DFT results

| Crystal | Space group | Functional | Result |
|---|---|---|---|
| Cr<sub>12</sub>Fe<sub>2</sub>Ru | I4/m, tetragonal | PET-OMat-S (machine-learned potential) | elastic constant C44 100.8 GPa; highest zone-centre vibration of the computed cell 323.5 cm⁻¹; energy of mixing from Cr4Ru and Cr4Fe in the I4/m structure 1.914 meV/atom; Poisson's ratio (Hill average) 0.274; longitudinal speed of sound in a polycrystal 6.539 km/s; transverse speed of sound in a polycrystal 3.650 km/s |
| Sc<sub>2</sub>Mn<sub>3</sub>Al | R-3m, rhombohedral | PET-OMat-S (machine-learned potential) | elastic constant C44 56.50 GPa; Poisson's ratio (Hill average) 0.290; longitudinal speed of sound in a polycrystal 5.952 km/s; transverse speed of sound in a polycrystal 3.237 km/s; elastic Debye temperature 437.4 K |
| TlGaSe<sub>2</sub> | I4/mcm, tetragonal | PBEsol+D3 | elastic constant C44 19.50 GPa; Poisson's ratio (Hill average) 0.275; longitudinal speed of sound in a polycrystal 2.996 km/s; transverse speed of sound in a polycrystal 1.669 km/s; elastic Debye temperature 188.9 K |
| Sc4TiSb5 | I4/mmm | PET-OMat-S (machine-learned potential) | elastic constant C44 18.84 GPa; Poisson's ratio (Hill average) 0.290; longitudinal speed of sound in a polycrystal 4.436 km/s; transverse speed of sound in a polycrystal 2.410 km/s; elastic Debye temperature 274.6 K |